Calculated properties

crystal, symmetry, functional, magnetic moment [μB per atom]
MnPt₄, I4/m, r2SCAN meta-GGA, 0.00
Mo₂AlGe₃, P1, r2SCAN meta-GGA, 0.00